According to RPBE, F diffusion in the Mo bulk (remark: the same calculation in r2SCAN missed its lab check) has a migration barrier of the interstitial F of 0.21 eV.